According to HSE06+D3(BJ)//r2SCAN+rVV10, a single palladium adatom on the hydrogen-terminated (111) surface of silicon (one hydrogen atom per top-layer atom) (with any surface reaction taken into account) (remark: the same calculation in r2SCAN+rVV10 missed its lab check; it reacts with the surface, and a lower structure may well be missing) has a binding energy against the free atom (positive if bound) of 3.04 eV.
At the transition-state theory on r2SCAN+rVV10 level, the reaction Si-O + HBr → Si-Br + H-O of one molecule with one Si-O bond in amorphous SiO2 (at one 1.62 Å bond picked as typical, with the attacked Si bonded to 4 O, and the leaving O to 2 Si at an angle of 128° to the bond) (remark: not checked against measurements; a learned potential made the glass; may be several orders of magnitude too high; rough, as the saddle's unstable mode wasn't resolved; no tunnelling or back reaction) shows a log10 of the rate constant in s⁻¹ (once the molecule is beside the bond, 25 °C) of -4.1 and a log10 of the rate per bond in s⁻¹ (in equilibrium with the gas at 1 bar, 25 °C) of -23.3.
According to PBEsol in Quantum ESPRESSO on r2SCAN+rVV10 geometries, a wurtzite ZnO(0001) film sandwiched between two Pt(111) electrodes under short-circuit boundary conditions (ferroelectric: 8 cation layers, single domain, electrodes: FCC Pt strained to the ferroelectric, interfaces: abrupt) (remark: not checked against measurements; carriers spilled into the film in r2SCAN+rVV10, so barriers and fields reflect a pinned band edge, not the interface) has an out-of-plane electric field in the film (negative if it opposes the polarization) of 3.2 MV/cm.
At the transition-state theory on optB88-vdW//r2SCAN+rVV10 (no better than guessing on published processes) level, the initial uptake of (1-ethyl-1,4-cyclohexadiene)(ethylbenzene)ruthenium after the inhibitor 3-hexyne (100 Pa; a layer with a one-molecule gap in each cell wherever it stays) on bare Ru(0001) versus methylated amorphous SiO$_{2}$ (a model of SiOCH), with 2.8 Si-CH$_{3}$ and 1.4 OH per nm² (precursor gas at 10 Pa) (remark: r2SCAN+rVV10 missed its lab check on sticking probabilities; first steps on ideal surfaces, not a film's selectivity; one patch of a glass that a learned potential made; the limits are for a further step that takes 1 s or no time; the slab may have a lower form; this approach missed its lab check on selectivity; uptake on Ru(0001) is rough; uptake on SiOCH may be too low) shows a lower limit of log10 of the uptake rate on Ru(0001) over that on SiOCH (150 °C) of -43.2, a lower limit of log10 of the uptake rate on Ru(0001) over that on SiOCH (250 °C) of -34.5, a lower limit of log10 of the uptake rate on Ru(0001) over that on SiOCH (350 °C) of -28.6, a upper limit of log10 of the uptake rate on Ru(0001) over that on SiOCH (150 °C) of -41.2, a upper limit of log10 of the uptake rate on Ru(0001) over that on SiOCH (250 °C) of -30.3 and a upper limit of log10 of the uptake rate on Ru(0001) over that on SiOCH (350 °C) of -23.8.
At the CCSD(T)//ωB97X-D3(BJ) level, the gas-phase electron-impact dissociative ionization ZnBr + e⁻ → Br⁺ + Zn + 2e⁻ (remark: not checked against measurements) shows a thermochemical threshold energy at 0 K of 13.28 eV.
According to ωB97M-V/C-PCM//B3LYP-D4, the reaction in water of the H$_{2}$F$_{3}$⁻ anion with the silicon nitride model compound SiF$_{3}$-NHSiH$_{3}$ to break the Si–N bond (3 additional explicit water molecules, 1 M etchant, associative mechanism) (remark: this method missed its lab check; ωB97M-V's Si-N barriers are far below those from measured etch rates) has a Gibbs energy barrier at 25 °C (largest rise from the reactants or any minimum reached first) of 36.9 kJ/mol and a log10 of the Eyring rate per bond in s⁻¹ (25 °C, 1 mol/L of etchant) of 6.3.
At the r2SCAN ΔSCF level, a Ga atom (with a share of the trapped electrons; neighbours O at 1.91, 1.92 and 1.95 Å; nearest metal Ga at 2.54 Å; 4.11 Å from the defect) at an O vacancy holding one H (charge -1; as H on metal; the missing O was bonded to 1 In, 1 Ga and 2 Zn; nearest metals Ga at 1.9 Å, In at 2.2 Å, Zn at 2.2 Å, Zn at 2.7 Å and Zn at 3.6 Å) in a-InGaZnO$_{4}$ obtained at a quenching rate of 270 K ps⁻¹ (remark: not checked against measurements; a learned potential made the glass; it may ionize in a larger cell; metals trap two of the electrons, and in HSE06 such forms are almost never as stable as charge +1; without the cell's charged background, about 0.2 eV higher per unit of positive charge) shows a core-level Ga 2p binding-energy shift (relative to its element's mean in the defect-free film) of -0.95 eV.
According to r2SCAN, the tetragonal polymorph of ZrO$_{2}$ (P42/nmc) with 3.12% of its cation sites taken by Mg and 3.12% by W (zero stress, one Zr$_{30}$MgWO$_{64}$ special quasirandom structure (SQS)) (remark: not checked against measurements) has a computed band gap (counting any defect levels) of 3.52 eV.
According to transition-state theory on rev-vdW-DF2//r2SCAN+rVV10, tetrakis(dimethylamido)hafnium adsorbed on a full inhibitor layer of ethanethiol (bound by EtSH + OH* → C2H5S* + H2O; 3.3 per nm²), less one molecule per cell, on amorphous HfO2 with 6.7 OH per nm² (1.19 nm² cell) (remark: not checked against measurements; one patch of a glass that a learned potential made; with estimated vibrations) has a Arrhenius activation energy of molecular desorption (250 °C) of 0.95 eV, a log10 of the rate constant of molecular desorption in s⁻¹ (150 °C) of 7.8, a log10 of the rate constant of molecular desorption in s⁻¹ (250 °C) of 9.9 and a log10 of the rate constant of molecular desorption in s⁻¹ (350 °C) of 11.4.
At the r2SCAN level, gallium nitride (GaN) (P6$_{3}$mc, no. 186) (wurtzite-type, equal biaxial tensile strain parallel to (11$\bar{2}$0), out-of-plane lattice parameter optimized) shows a mean in-plane true stress (at 0.8% biaxial strain) of 3.17 GPa, a mean in-plane true stress (at 2% biaxial strain) of 7.87 GPa, a mean in-plane true stress (at 4% biaxial strain) of 15.0 GPa, a mean in-plane true stress (at 6% biaxial strain) of 21.2 GPa, a mean in-plane true stress (at 8% biaxial strain) of 26.4 GPa and a mean in-plane true stress (at 10% biaxial strain) of 30.3 GPa.
At the r2SCAN+rVV10 level, a 6-atom copper nucleus on the surface of monolayer MoTe$_{2}$ (energetically best mounded or standing shape) shows a shortest Cu-Cu distance within the cluster of 2.34 Å, a shortest distance to a surface Te atom of 2.58 Å, a net Bader charge on the cluster of 0.17 e, a net Hirshfeld spin moment on the cluster of 0.0 μB and an adhesion energy against the free cluster frozen in this shape (positive if bound) of 3.69 eV.
According to rev-vdW-DF2, the elementary step MoO(NH$_{2}$)Cl$_{2}$* → MoO(NH)Cl$_{2}$* + H* on β-Mo$_{2}$N(001) (Mo/N termination) (remark: this method puts whole depositions too far uphill) has a reaction energy (each species adsorbed separately) of 0.15 eV.
According to HSE06, IrLuSn (P$\bar{6}$2m, no. 189) (r2SCAN-relaxed structure) has a ballistic conductance per area (across the (0001) plane) of 0.554 ×10¹⁵ S/m², a ballistic conductance per area (across the (10-10) plane) of 0.311 ×10¹⁵ S/m², a ballistic conductance per area (across the (11-20) plane) of 0.312 ×10¹⁵ S/m² and a ballistic conductance per area (across the (10-11) plane) of 0.507 ×10¹⁵ S/m².
At the TASK on r2SCAN geometries level, rhombohedral InGaZnO$_{4}$ (R3m) with W substituting for 11.1% of the Ga (1.4×10²¹ dopants per cm³) (crystalline, Ga and Zn in distinct layers, ordered neutral dopants, lattice constants fixed at pristine r2SCAN values, dopant site symmetry m, SOC neglected) (remark: the same calculation in HSE06 missed its lab check; another form is close in energy, and other methods may prefer it) shows a computed change in the band gap on doping (between the host-like band edges) of 0.043 eV.
At the r2SCAN level, an O atom (bonded to 1 In and 2 Ga; 2.17 Å from the defect) at interstitial H (charge +1; as a hydroxyl; nearest metals Ga at 2.4 Å, Zn at 2.4 Å, Ga at 2.6 Å, In at 2.9 Å and Ga at 3.1 Å) in amorphous In-Ga-Zn oxide (In:Ga:Zn = 1:3:6) (remark: not checked against measurements; a learned potential made the glass; without the cell's charged background, about 0.2 eV higher per unit of positive charge; with the core hole its sign may differ) shows an initial-state O 1s binding-energy shift (relative to its element's mean in the defect-free film) of 0.78 eV and an initial-state O 1s binding-energy shift (relative to the same atom without the defect) of 0.23 eV.
According to r2SCAN, Cr migration by the interstitial mechanism in C (Fd-3m) (path: the lowest for long-range travel, charge 0) (remark: a rival form or path lies close; this method missed its lab check) has a migration barrier at a hydrostatic volume change of -1.5% of 3.243 eV, a migration barrier at a hydrostatic volume change of +1.5% of 3.172 eV, a migration barrier at -2% biaxial strain in the (001) plane in the most favourable orientation of 3.105 eV, a migration barrier at +2% biaxial strain in the (001) plane in the most favourable orientation of 2.989 eV and a migration barrier at -1% strain under uniaxial stress along [110] in the most favourable orientation of 3.331 eV.
At the PBEsol level, P at the Mo(110)/TiN(111) coincidence interface with N-terminated TiN (Γ = 1/0.98 atoms/nm², 14:13 interface supercell, twisted by 0.8°, TiN lattice strained 0.2% and -2.7%) (remark: not checked against measurements; an idealized interface, with no sites tried inside the TiN) shows a segregation energy from a substitutional site in bulk Mo (negative if bound) (most stable site) of -0.46 eV.
According to a mean-field microkinetic model on optB88-vdW//rev-vdW-DF2 (worse than guessing on published processes), thermal ALD of RuAl on Al-terminated RuAl(100) using RuCl4 followed by AlH3(N(CH3)3) (doses: 10 Pa for 2 s then 100 Pa for 10 s, with 5 s purges) (remark: this model missed its lab check; growth from the precursor alone may be false; some by-products' volatility is assumed; the cycles deposit an excess of the co-reactant's metal, off the film's composition; the amount may depend on the film's assumed reach; the co-reactant alone keeps depositing its own metal) has a net Al growth per cycle (300 °C) of 95 atoms/nm² and a net Ru growth per cycle (300 °C) of 13 atoms/nm².
At the scalar-relativistic r2SCAN level, the P + Re system (two neutral atoms in free space) (lowest electronic state found, unrestricted calculation) shows an expectation value of S² (0.25 Å apart) of 0.00, an expectation value of S² (0.3 Å apart) of 2.01, an expectation value of S² (0.35 Å apart) of 2.01, an expectation value of S² (0.4 Å apart) of 0.00, an expectation value of S² (0.45 Å apart) of 0.00 and an expectation value of S² (0.5 Å apart) of 0.00.
According to ωB97X-D3(BJ), gaseous CoBr(CO)3⁺ (doublet, cation of: bromotricarbonylcobalt) (remark: a ground state's spin is unsure) has a Hirshfeld spin population on each carbonyl ligand of -0.01.
According to ωB97M-V/C-PCM//B3LYP-D4, the reaction HOCl + GeH$_{2}$(SiH$_{3}$)$_{2}$ → HCl + GeH$_{2}$(SiH$_{3}$)(OSiH$_{3}$) in aqueous solution (purely implicit solvation in pure water, undissociated molecules at 1 M) (remark: checked against only a few measurements) has a Gibbs energy of reaction at 25 °C of -334.5 kJ/mol.
At the ωB97X-D3(BJ) level, the reactant complex of the gas-phase protolysis Rh(C2H4)2Cp + HCOOH → Rh(C2H4)2(HCOO) + CpH (total electron spin 0) shows a Rh-C distance (bond that the reaction breaks) of 2.19 Å, a Rh-C Mayer bond order (bond that the reaction breaks) of 1.95, a H-O distance (bond that the reaction breaks) of 0.99 Å, a H-O Mayer bond order (bond that the reaction breaks) of 0.88, a Rh-O distance (bond that the reaction forms) of 3.47 Å and a Rh-O Mayer bond order (bond that the reaction forms) of 0.00.
According to HISS + transition-state theory with a kT/h prefactor, an O vacancy near the interface of amorphous HfO2 on amorphous SiO2 (model 2) (1.0 Å into the amorphous HfO2 from interface 1, total charge +1, reaction: H in the O vacancy → the vacancy + H on a nearby anion) (remark: one path at one site in one model; not checked against measurements) has a log10 of the zero-point-corrected forward rate per second (at 125 °C) of -20.3 and a log10 of the zero-point-corrected forward rate per second (at 400 °C) of -6.5.
According to B3LYP-D4/C-PCM, the In$_{2}$O$_{3}$ model cluster In(OH)F(H$_{2}$O)-OIn(OH)$_{2}$(H$_{2}$O) at the first transition state of its indium–oxygen bond cleavage by HF in aqueous medium (3 further explicit waters, etchant at 1 mol/L, a path on which the metal first binds the new group; at this point: In-F forms) has a In-O distance (bond to the leaving group) of 2.151 Å, a magnitude of the imaginary frequency of 101 cm-1, a In-F distance (forming bond) of 2.874 Å and an angle between the forming bond and the bond to the leaving group of 66 degrees.
At the a mean-field microkinetic model on RPBE//rev-vdW-DF2 (worse than guessing on published processes) level, thermal ALD of Ru on Ru(0001) from Ru(CH3)Cp(CO)2, then O2, then H2 (doses: 10 Pa for 2 s then 100 Pa for 10 s then 100 Pa for 10 s, with 5 s purges) (remark: this model missed its lab check; the model has no sink for the precursor's carbon, so any that stays limits growth) shows a lowest temperature of the ALD window (scanned from 50 to 400 °C) of 200 °C.
According to ωB97M-V/C-PCM//B3LYP-D4, the aqueous cleavage of the Sn-O bond of Sn(OH)3-OIn(OH)2(H2O) (a cluster model of an oxide of In, Ga, Zn or Sn, such as IGZO or ITO) by OH⁻ (3 further explicit waters, etchant at 1 mol/L, hydrolysis) (remark: this method missed its lab check; includes the metal's uptake of water; the metal may hold too few waters; forms with a further bridge, which can be much lower, were left out) has a Gibbs energy of the reactant complex relative to the separated reactants (25 °C) of -152.7 kJ/mol, a Gibbs energy of the transition state relative to the separated reactants (Sn-O breaks, 25 °C) of -104.4 kJ/mol and a Gibbs energy of the product complex relative to the separated reactants (25 °C) of -104.6 kJ/mol.
According to HSE06, Si on Se's site in monoclinic As2Se3 (P21/c) (on the 4e site with 2 As neighbours at a mean 2.43 Å) has a distance from the Si atom to its nearest neighbour, Se (charge -1) of 2.39 Å, a displacement of the Si atom from the lattice site (charge -1) of 0.21 Å, a distance from the Si atom to its nearest neighbour, As (charge -2) of 2.39 Å and a displacement of the Si atom from the lattice site (charge -2) of 0.68 Å.
At the transition-state theory on r2SCAN+rVV10 level, the reaction Mo(PhEt)2 → C16H19Mo* + H* (by C-H scission, on the surface's metal atoms; Mo(PhEt)2 = bis(ethylbenzene)molybdenum) at a full inhibitor layer of acetylacetone (enol) (bound by Hacac → C5H7O2* + ½ H2; 3.4 per nm²), less one molecule per cell, on bare TiN(100) (1.78 nm² cell, gas at 10 Pa) (remark: not checked against measurements; its electronic state is in doubt; with estimated vibrations) shows a Arrhenius activation energy of the reaction from the adsorbed state (250 °C) of 1.86 eV, a log10 of the prefactor of the reaction from the adsorbed state in s⁻¹ (250 °C) of 12.8, a log10 of the rate constant of the reaction from the adsorbed state in s⁻¹ (250 °C) of -5.1 and a log10 of the reaction probability per collision (250 °C) of -17.5.
According to harmonic transition-state theory on optB88-vdW//rev-vdW-DF2, decomposition of surface-bound SiH$_{2}$OC(CH$_{3}$)(CHC(CH$_{3}$)(O)) to adsorbed acetylacetonate and adsorbed SiH$_{2}$ on copper (111) (acac: acetylacetonate) (remark: the same calculation in rev-vdW-DF2 missed its lab check on barriers) has a log10 of the forward rate constant in s⁻¹ (200 °C) of 3.3, a log10 of the forward rate constant in s⁻¹ (300 °C) of 4.9, a log10 of the forward rate constant in s⁻¹ (400 °C) of 6.0 and a log10 of the backward rate constant in s⁻¹ (300 °C, per site at unit coverages) of 11.0.
At the HSE06 on r2SCAN+rVV10 geometries level, Pca21-phase Hf$_{0.5}$Zr$_{0.5}$O$_{2}$ with W on 12.5% and vacancies on 6.25% of the cation sites, the vacancies compensating the dopant charge (stress-free, one SQS (Zr$_{14}$Hf$_{12}$W$_{4}$O$_{64}$), homogeneous switching, polar layers become spacers and spacers become polar) (remark: not checked against measurements; the polar phase is strongly distorted) shows a switching barrier of 63.4 meV per formula unit.
According to r2SCAN + Boltzmann transport with a constant relaxation time, MgPPt$_{5}$ (P4/mmm, no. 123) (r2SCAN-relaxed structure) (remark: this method missed its lab check on Hall coefficients for a constant mean free path) has an ordinary weak-field Hall coefficient at 295 K (negative if electron-like) (field along a) of 5.05 ×10⁻¹⁰ m³/C, an ordinary weak-field Hall coefficient at 295 K (negative if electron-like) (field along c) of 0.934 ×10⁻¹⁰ m³/C and an ordinary weak-field Hall coefficient at 295 K (negative if electron-like) (averaged over directions) of 3.68 ×10⁻¹⁰ m³/C.
At the r2SCAN+rVV10 level, KTaO$_{3}$ crystallized in a perovskite lattice ((001) film at +2% biaxial strain, space group Amm2) (remark: not checked against measurements) shows a share of O in the valence band edge of 1, a share of Ta in the conduction band edge of 0.91 and a share of O in the conduction band edge of 0.07.